Crystal & System & Theory & Remark & ¹⁷O quadrupolar coupling constant C_Q [MHz] \\
\hline
low-density non-crystalline InGaZnO$_4$ (mass density 5.53 g/cm³) & O atom (bonded to 2 Ga and 1 Zn; 2.78 Å from the defect) at an O vacancy holding one H (charge -1; as H on metal; the missing O was bonded to 1 In, 2 Ga and 1 Zn; nearest metals Ga at 1.8 Å, In at 2.5 Å, Ga at 2.5 Å, Zn at 2.7 Å and Zn at 2.9 Å) & LAK on r²SCAN geometries & such values missed their lab check; a learned potential made the glass; it may ionize in a larger cell; metals trap two of the electrons, and in HSE06 such forms are almost never as stable as charge +1; includes a lasting rearrangement of the glass & 4.68 \\